Computed values

Calculations on the (001) surface plane of CoTh (I4$_1$/amd, No. 141) (no spin) with DFT-r2SCAN yield a vacuum work function of 2.66 eV.